Calculated properties

[r2SCAN] NaCl-type calcium monotelluride, (001) biaxial strain, ε = +1%: strain energy = 1.833 meV atom⁻¹, average in-plane normal stress (+ tensile, − compressive) = 0.943 GPa
[PBEsol] B2NP (P3m1, no. 156), (0001) biaxial strain, ε = -0.75%: strain energy = 1.802 meV atom⁻¹, average in-plane normal stress (+ tensile, − compressive) = -4.254 GPa
[vdW-DF] cubic sodium monosulfide, (001) biaxial strain, ε = -2%: strain energy = 3.569 meV atom⁻¹, average in-plane normal stress (+ tensile, − compressive) = -1.208 GPa
[LDA] zinc-blende aluminium arsenide, +3% uniaxial deformation along [110]: strain energy = 6.508 meV atom⁻¹, uniaxial tensile stress (negative in compression) = 3.076 GPa
[PBE+D3(BJ)] cubic strontium dichloride, (001) biaxial strain, ε = +3%: strain energy = 12.00 meV atom⁻¹, average in-plane normal stress (+ tensile, − compressive) = 2.199 GPa
[PBE] zinc-blende gallium monoarsenide (F-43m, no. 216), (111) plane strained biaxially by +3%, remaining dimensions unchanged: strain energy = 17.67 meV atom⁻¹, average in-plane normal stress (+ tensile, − compressive) = 3.893 GPa
[PBE+D3(BJ)] zinc-blende boron nitride, (001) plane strained biaxially by -4.5%, remaining dimensions unchanged: strain energy = 79.98 meV atom⁻¹, average in-plane normal stress (+ tensile, − compressive) = -52.62 GPa
[PET-MAD-S 1.6 (machine-learned potential)] TiSiC2 (P-4m2, no. 115), (110) biaxial strain, ε = -1.6%: strain energy = 4.514 meV atom⁻¹, average in-plane normal stress (+ tensile, − compressive) = -3.932 GPa
[PBEsol+D3(BJ)] Al2BAs3 (P3m1, no. 156), under +1.2% shear between [1-100] and [0001]: strain energy = 0.335 meV atom⁻¹, shear stress = 0.461 GPa
[PBE] zinc-blende ZnO, (001) plane strained biaxially by +2.4%, remaining dimensions unchanged: strain energy = 11.44 meV atom⁻¹, average in-plane normal stress (+ tensile, − compressive) = 5.939 GPa
[WC] SiGe (P-6m2), -1.2% biaxial strain in the (10-10) plane: strain energy = 3.773 meV atom⁻¹, average in-plane normal stress (+ tensile, − compressive) = -2.370 GPa
[PET-OMat-S+D3(BJ) (machine-learned potential)] zinc-blende indium monophosphide, (001) biaxial strain, ε = -0.75%: strain energy = 0.779 meV atom⁻¹, average in-plane normal stress (+ tensile, − compressive) = -0.640 GPa
[CHGNet 0.3.0 (machine-learned potential)] tetragonal germanium(IV) oxide, (001) biaxial strain, ε = -2.4%: strain energy = 11.60 meV atom⁻¹, average in-plane normal stress (+ tensile, − compressive) = -7.876 GPa
[r2SCAN+D3(BJ)] ordered AlP0.5Sb0.5 (P3m1, no. 156), (0001) biaxial strain, ε = -1.5%: strain energy = 5.836 meV atom⁻¹, average in-plane normal stress (+ tensile, − compressive) = -2.507 GPa
[r2SCAN] ordered Sn0.5Si0.5O2 (I-4, no. 82), -3.6% uniaxial deformation along [001]: strain energy = 1.792 meV atom⁻¹, uniaxial tensile stress (negative in compression) = -0.753 GPa
[AM05] B3N2P (I-4m2), +2% biaxial strain in the (100) plane: strain energy = 12.51 meV atom⁻¹, average in-plane normal stress (+ tensile, − compressive) = 13.08 GPa
[PBE+D3(BJ)] zinc silicon nitride (P3m1, no. 156), (10-10) biaxial strain, ε = +1%: strain energy = 2.421 meV atom⁻¹, average in-plane normal stress (+ tensile, − compressive) = 3.573 GPa
[SevenNet-l3i5 (machine-learned potential)] ordered Sn0.5Ge0.25Si0.25 (P-4m2, no. 115), (001) biaxial strain, ε = +3.6%: strain energy = 16.60 meV atom⁻¹, average in-plane normal stress (+ tensile, − compressive) = 2.553 GPa
[MACE-MPA-0 (machine-learned potential)] AlB2-type ZrB2 (P6/mmm), +1% biaxial strain in the (10-10) plane, other dimensions held: strain energy = 4.179 meV atom⁻¹, average in-plane normal stress (+ tensile, − compressive) = 6.355 GPa
[MACE-MPA-0 (machine-learned potential)] rock-salt strontium monosulfide (Fm-3m, no. 225), +1% uniaxial deformation along [001]: strain energy = 0.842 meV atom⁻¹, uniaxial tensile stress (negative in compression) = 0.946 GPa
[PET-MAD-S 1.6+D3(BJ) (machine-learned potential)] zinc-blende CdSe (F-43m), +0.8% biaxial strain in the (111) plane: strain energy = 0.931 meV atom⁻¹, average in-plane normal stress (+ tensile, − compressive) = 0.652 GPa
[PET-OMat-S (machine-learned potential)] fluorite calcium difluoride, (001) biaxial strain, ε = -1.5%: strain energy = 3.520 meV atom⁻¹, average in-plane normal stress (+ tensile, − compressive) = -2.731 GPa
[PBE] δ-AuSn (P63/mmc, no. 194), (11-20) biaxial strain, ε = +3% (remark: doubtful): strain energy = 9.288 meV atom⁻¹
[MACE-MPA-0 (machine-learned potential)] Pt (Fm-3m), +2.4% biaxial strain in the (001) plane: strain energy = 7.434 meV atom⁻¹, average in-plane normal stress (+ tensile, − compressive) = 2.918 GPa
[PET-OMAD-S (machine-learned potential)] fluorite cadmium difluoride (Fm-3m, no. 225), (001) biaxial strain, ε = +1.6%: strain energy = 3.915 meV atom⁻¹, average in-plane normal stress (+ tensile, − compressive) = 2.966 GPa
[PBE+D3] ordered Ge0.5Si0.5C (P-6m2, no. 187), -2% uniaxial deformation along [1-100]: strain energy = 8.055 meV atom⁻¹, uniaxial tensile stress (negative in compression) = -8.150 GPa
[Stillinger-Weber (force field)] zinc-blende cadmium(II) telluride, -3% uniaxial deformation along [111]: strain energy = 4.287 meV atom⁻¹, uniaxial tensile stress (negative in compression) = -1.312 GPa
[PET-OMAD-S (machine-learned potential)] AlBAs2 (P-4m2, no. 115), (001) plane strained biaxially by +2%, remaining dimensions unchanged: strain energy = 8.649 meV atom⁻¹, average in-plane normal stress (+ tensile, − compressive) = 3.679 GPa
[LDA] zinc-blende beryllium monosulfide, -0.5% uniaxial deformation along [110]: strain energy = 0.192 meV atom⁻¹, uniaxial tensile stress (negative in compression) = -0.897 GPa
[PBE] O3-NaRhO2, (0001) biaxial strain, ε = +1%: strain energy = 1.798 meV atom⁻¹, average in-plane normal stress (+ tensile, − compressive) = 2.831 GPa
[GFN1-xTB (tight binding)] C (R-3m), -4.5% biaxial strain in the (0001) plane, other dimensions held: strain energy = 184.5 meV atom⁻¹, average in-plane normal stress (+ tensile, − compressive) = -84.24 GPa
[SevenNet-l3i5 (machine-learned potential)] α-GeTe (R3m), -3% uniaxial strain along [1-100]: strain energy = 4.198 meV atom⁻¹, uniaxial tensile stress (negative in compression) = -1.528 GPa